First-principles data

## wurtzite AlN with P on 4.17% of the anion sites, stress-free, Al48P2N46 cell
DFT (PBEsol) results
remark: the same calculation in r2SCAN+rVV10 missed its lab check
square of the thickness-mode electromechanical coupling factor k_t: 7.2 %

## substitutional chlorine impurity (Cl_O) in amorphous In-Ga-Zn-O of composition In:Ga:Zn = 1:1:2, parent site O, CN = 4: Zn (1.97 Å), In (2.12, 2.17, 2.30 Å)
r2SCAN meta-GGA results
remark: a learned potential made the glass; not checked against measurements; one site in one model; includes a lasting rearrangement of the glass
O vacancy filling energy relative to ½Cl₂ (q = 0 empty, q = +1 filled, E_F at the CBM, negative if exothermic): -1.83 eV
O vacancy filling energy relative to ½Cl₂ (q = +2 empty, q = +1 filled, E_F at the CBM, negative if exothermic): -1.20 eV

## PdBi (P2₁/c, monoclinic), crystal structure from r2SCAN, cell edges a, c, b in order of increasing length
LAK + Boltzmann transport with a constant mean free path results
remark: the same calculation in r2SCAN missed its lab check
295 K Hall concentration (unsigned, from the mean Hall coefficient): 15.7 ×10²² cm⁻³
Hall mobility at 295 K divided by the mean free path in nm: 0.273 cm²/(V s)

## amorphous indium gallium zinc oxide with an atomic ratio of In:Ga:Zn = 1:3:2, O atom (bonded to 1 Ga and 3 Zn; 3.16 Å from the defect) at an O vacancy (charge +2; the missing O was bonded to 1 In, 1 Ga and 1 Zn; nearest metals Zn at 2.4 Å, In at 2.5 Å, Ga at 2.8 Å, Zn at 3.1 Å and Zn at 3.3 Å)
HSE06 on r²SCAN geometries results
remark: such values missed their lab check; a learned potential made the glass
nuclear quadrupole coupling constant C_Q of ¹⁷O: 2.86 MHz

## gas-phase dissociative electron attachment e⁻ + AcOMe → CH3C(O)OCH2⁻ + H, parent molecule: methyl acetate
ωB97M-V//ωB97X-D3(BJ) results
remark: not checked against measurements
thermochemical onset at 0 K: 3.63 eV

## YMo6Se8 (R-3), r2SCAN structure
PBEsol + Boltzmann transport with a constant mean free path results
remark: the same calculation in r2SCAN missed its lab check; the mean Hall coefficient's sign depends on the scattering that is assumed; so anisotropic that a polycrystal's value can lie far from the mean
ordinary low-field Hall coefficient R_H for B ∥ a at 295 K (negative for electrons): 8.81 ×10⁻¹⁰ m³/C
295 K low-field ordinary Hall coefficient (B along c, electrons negative, holes positive): -6.15 ×10⁻¹⁰ m³/C
ordinary Hall effect (OHE) coefficient averaged over orientations at 295 K (weak field, negative for electrons): 3.82 ×10⁻¹⁰ m³/C

## NiSi₂ (Fm3̄m, cubic), Pt-on-Si substitution (Pt(Si))
r2SCAN meta-GGA results
remark: not checked against measurements; the real crystal may never be dilute in its defects
defect formation energy relative to the lowest-energy Pt site at the Ni-rich limit where a native defect becomes spontaneous: 0.00 eV
defect formation energy relative to the lowest-energy Pt site at the Si-rich limit where a native defect becomes spontaneous: 1.85 eV
defect formation energy relative to the lowest-energy Pt site, with chemical potentials halfway between their extremes: 0.73 eV

## hydroxylated monoclinic ZrO2(-111), with 4.5 bridging OH per nm², reaction O-H* + O-Zr(C5H5)(NMe2)2* → (O)2Zr(C5H5)(NMe2)* + HNMe2 (later ligand exchange; following O-H* + ZrCp(NMe2)3 → O-Zr(C5H5)(NMe2)2* + HNMe2; the grafted Zr is bonded to two O of the surface), 1.33 nm² cell
HSE06-D3(BJ)//r²SCAN+rVV10 results
remark: not checked against measurements; may be largely strain
reaction energy ΔE_r to the isolated products: 0.62 eV
surface reaction energy excluding product desorption: 0.11 eV
desorption energy E_des (gaseous product): 0.50 eV

## initially bare wurtzite ZnO(10-10), after adsorbing 4.5 HF per nm², reaction HF(g) → HF(surface, split or whole), 1.34 nm² cell
RPBE//r²SCAN+rVV10 results
remark: not checked against measurements; a rebuilt layer, which a real surface needn't reach
mean ΔE_rxn from zero up to this coverage: -1.20 eV
mean ΔE_rxn from 3.0 nm⁻² up to this coverage: -1.04 eV

## zinc blende SiGe, interstitial B (Bᵢ), ordered alloy, ground-state structure in each charge state
r2SCAN meta-GGA results
remark: not checked against measurements
lowest principal value of the force dipole tensor at defect charge q = +1, Fermi level at the top of the valence band (positive when it dilates the crystal): -1.3 eV
median eigenvalue of P_ij for q = +1 and E_F = E_v (positive = lattice expansion): 0.8 eV
largest principal value of the elastic dipole tensor in charge state +1 with the Fermi level at the VBM (positive for lattice expansion): 0.8 eV

## adsorbed RuO₄ on the O-terminated TiN(111) surface, where O fully occupies the next N layer and every third O carries one H, molecular adsorbate, areal density 1.08 nm⁻²
RPA@PBEsol//r²SCAN+rVV10 results
remark: not checked against measurements; partly dissociated, with a bond stretched by over 18%; an idealized termination; a bond of the surface opens
ΔE_ads (negative means binding): -3.59 eV

## Ti₂Rh₆B (Fm3̄m, cubic), r²SCAN geometry
DFT (PBEsol) results
mean Fermi velocity v_F: 4.55 ×10⁵ m/s

## Ta(CH3)3Cl adsorbed on N-terminated ε-TaN(10-11)
rev-vdW-DF2 results
remark: some starts fell apart, so it may be short-lived
nearest surface N distance from adsorbate Ta: 2.16 Å
shortest bond from adsorbate Ta to surface Ta: 2.90 Å
nearest surface Ta distance from adsorbate C: 2.39 Å
nearest surface Ta distance from adsorbate H: 2.09 Å
nearest surface Ta distance from adsorbate Cl: 2.47 Å
largest Ta-C bond length inside the adsorbate: 2.25 Å

## amorphous Ta₂O₅ with 4.7 OH/nm², MoCl5 adsorbed on a full inhibitor layer of butylphosphonic acid (bound by BuPO3H2 + OH* → PC4H10O3* + H2O; 4.7 per nm²), 1.27 nm² surface unit cell
transition-state theory on optB88-vdW//r²SCAN+rVV10 results
remark: not checked against measurements; one patch of a glass that a learned potential made; the slab has a lower form; with estimated vibrations
Arrhenius activation energy E_a,des for desorption of the intact molecule, T = 400 °C: 0.66 eV
log10 of the first-order rate constant for molecular desorption in s⁻¹ at 250 °C: 10.2
log10 of the first-order rate constant for molecular desorption in s⁻¹ at 400 °C: 11.6
log10 of the first-order rate constant for molecular desorption in s⁻¹ at 550 °C: 12.5

## α-CaF₂, Ta-on-Ca substitution (Ta(Ca))
HSE06 hybrid DFT results
remark: this charge state isn't settled
r_min(Ta–F), charge state q = -1: 2.05 Å
off-centre displacement of the Ta atom at charge -1: 0.66 Å
r_min(Ta–F), charge state q = -2: 2.08 Å
off-centre displacement of the Ta atom at charge -2: 0.91 Å
r_min(Ta–F), charge state q = -3: 2.25 Å
off-centre displacement of the Ta atom at charge -3: 0.49 Å

## interstitial H near the interface of Si₃N₄ on the polar faces of GaN, 5.4 Å into the GaN from interface 2, the N face, (000-1), of GaN against Si3N4, bonded to 1 Ga + 1 N at charge +1, bonded to 3 Ga at charge -1
HSE06 hybrid DFT results
remark: one site in one model; this method missed its lab check; includes rebonding
ΔQ (+1/-1): 7.0 amu^½ Å

## the 180° domain wall on (21-30) in wurtzite AlN, an IDB* with a kink every 2½ cells, whose step moves those kinks
r²SCAN+rVV10 results
remark: not checked against measurements; small changes of the gap are unreliable
calculated electronic band gap (of a single domain, on the supercell's k-mesh): 4.9 eV
calculated electronic band gap (with the walls, on the supercell's k-mesh): 4.8 eV
valence band edge relative to the single-domain value: 0.10 eV
conduction-band edge shift relative to a single domain: -0.02 eV

## Ge (Fd-3m), under a constant hydrostatic pressure of 8 GPa, in tension along [100], other stresses relaxed, stress and strain counted from the hydrostatic state
r2SCAN meta-GGA results
remark: not checked against measurements; approximate; only a few wavevectors were tested
σ_true at first loss of stability (elastic instability): 22.1 GPa
tensile engineering strain at first instability: 21.9 %

## α-cristobalite SiO2(101) with 4.9 single silanols per nm², reaction O-Hf(NEtMe)3* + H2 → O-HfH(NEtMe)2* + HNEtMe (co-reactant's ligand exchange; following O-H* + Hf(NEtMe)4 → O-Hf(NEtMe)3* + HNEtMe; the grafted Hf is bonded to one O and one OH of the surface), 1.63 nm² cell
transition-state theory on RPBE//r²SCAN+rVV10 results
remark: r2SCAN+rVV10 missed its lab check on barriers; a lower path may exist; the products lie above the transition state
log10 of the reaction rate per free site in s⁻¹ from the gas at 1 Torr and 100 °C: -12.6
log10 of the reaction rate per free site in s⁻¹ from the gas at 1 Torr and 200 °C: -9.2
log10 of the reaction rate per free site in s⁻¹ from the gas at 1 Torr and 300 °C: -6.9
log10 of the reaction rate per free site in s⁻¹ from the gas at 1 Torr and 400 °C: -5.4

## OH⁻-induced splitting of the Si–Si linkage in Si(SiH₃)F₂-SiH₃ (a molecular model of silicon) in water with N(CH₃)₄⁺ present, 3 additional explicit water molecules, 1 M preassociated etchant, associative pathway
LC-ωPBE-D3(BJ)/SMD//B3LYP-D4 results
remark: this method missed its lab check
free energy of the pre-reaction complex with respect to the isolated reactants at 25 °C: 25.9 kJ/mol
ΔG(INT) vs. separated reactants (adduct, 25 °C): -56.0 kJ/mol
ΔG(separated reactants → TS2) at 25 °C (H transfer with Si–Si bond breaking): 0.3 kJ/mol
Gibbs free energy of the product complex relative to the separated reactants at 25 °C: -160.0 kJ/mol

## single oxygen vacancy near the interface between (100)-oriented orthorhombic Hf₀.₅Zr₀.₅O₂ and the amorphous SiO₂ beneath it, 0.3 Å into the orthorhombic Hf0.5Zr0.5O2 from interface 1, total charge 0, reaction: the O vacancy + H2 → 2 H on its cations
r²SCAN + harmonic transition-state theory results
remark: one path at one site in one model; the bonds that change differ from those named; only H's modes are counted; no tunnelling; not checked against measurements
k_r,H/k_r,D at 125 °C: 2.4
k_r,H/k_r,D at 400 °C: 1.8

## isolated slab of 6 cation layers cleaved from bulk rutile SnO₂ (P42/mnm) along the (100) plane, pristine surfaces, 2D lattice optimized, areas of the initial as-cut cell
r²SCAN+rVV10 results
remark: not checked against measurements
cation-plane spacing d(1–2), numbered from the outermost plane, mean of top and bottom: 2.401 Å
cation-plane spacing d(2–3), numbered from the outermost plane, mean of top and bottom: 2.381 Å
cation-plane spacing d(3–4), numbered from the outermost plane, mean of top and bottom: 2.381 Å

## tetragonal (P42/nmc) HfO₂ with uncompensated O vacancies on 1.56% of the O sites, supercell of Hf₃₂O₆₃, σ_ij = 0 for all components
r²SCAN+rVV10 results
remark: not checked against measurements
K_VRH: 208 GPa
Hill shear modulus, G_H: 70 GPa

## B2 NiAl (Pm3̄m, cubic), Zn-on-Ni substitution (Zn(Ni))
DFT (PBEsol) results
remark: not checked against measurements
principal value of the isotropic elastic dipole tensor, P (positive = expansive): 5.1 eV

## reaction IrCp(CO)2* → Ir(CO)2* + (Cp)* on Si-terminated IrSi(011) (axes b < a < c)
harmonic transition-state theory on optB88-vdW//rev-vdW-DF2 results
remark: the same calculation in rev-vdW-DF2 missed its lab check on barriers
log10 k_fwd (s⁻¹) at 200 °C: 12.8
log10 k_fwd (s⁻¹) at 300 °C: 12.9
log10 k_fwd (s⁻¹) at 400 °C: 13.0
log10 of the reverse reaction rate per site in s⁻¹ at unit coverages and 300 °C: 2.5
log10 of the reactive sticking coefficient at 300 °C: 0.0

## electron-impact ion-pair formation from gas-phase SnCl₂(AsH₃) giving SnCl(AsH₃)⁺ and Cl⁻
r²SCAN-D4//ωB97X-D3(BJ) results
remark: not checked against measurements
thermochemical onset at 0 K: 6.90 eV

## gas-phase dissociative electron attachment e⁻ + V(O)Me2 → V(O)Me + CH3⁻
CCSD(T)//ωB97X-D3(BJ) results
remark: not checked against measurements; some of this molecule's thresholds have a large triples correction
thermochemical onset at 0 K: 2.63 eV

## amorphous indium gallium zinc oxide with an atomic ratio of In:Ga:Zn = 10:1:1, O atom (bonded to 4 In; to 3 In without the defect; 3.73 Å from the defect) at an O vacancy holding one H (charge +1; as H on metal; the missing O was bonded to 3 In; nearest metals In at 1.9 Å, In at 2.2 Å, In at 2.8 Å, In at 3.3 Å and In at 3.6 Å)
LAK on r²SCAN geometries results
remark: such values missed their lab check; a learned potential made the glass
nuclear quadrupole coupling constant C_Q of ¹⁷O: -2.47 MHz

## monoclinic HfO₂, Re-on-Hf substitution (Re(Hf)), N↑ − N↓ equivalent to 0 μB at q = +3 and 1 μB at q = +2
HISS results
remark: such values missed their lab check
E_em^vert (e⁻ capture, initial q = +3): 4.13 eV
vertical optical ionization energy, electron to the conduction band, initial charge state +2: 6.10 eV

## single gas-phase pair of neutral Mn and Cs atoms, head-on impact, CM-frame energies, lowest electronic state obtained
scalar-relativistic CCSD(T) results
remark: not checked against measurements
turning-point distance for a collision energy of 1 eV: 2.851 Å
turning-point distance for a collision energy of 30 eV: 1.426 Å
turning-point distance for a collision energy of 100 eV: 1.119 Å
turning-point distance for a collision energy of 300 eV: 0.871 Å
turning-point distance for a collision energy of 1000 eV: 0.621 Å
turning-point distance for a collision energy of 3000 eV: 0.4453 Å

## Ru₂Al₃ (I4/mmm, tetragonal), Co-on-Al substitution (Co(Al)), Al 4e site
DFT (PBEsol) results
μ_Co of the defect atom (local, > 0 if aligned with the cell moment): 1.47 μ_B

## GaAs (F-43m) with Sn on 1.56% of the Ga sites (3.4×10²⁰ cm⁻³), periodic array of neutral dopants, at the undoped r2SCAN lattice, no spin-orbit coupling
r2SCAN meta-GGA results
remark: the same calculation in HSE06 missed its lab check
calculated doping-induced band gap change between the host-like band edges: -0.020 eV